DFT results

compound  space group  functional  wavelength of the reflectance dip [nm]  minimum reflectance of the dip [%]
La2RhIrSn4  Amm2  r²SCAN  440  38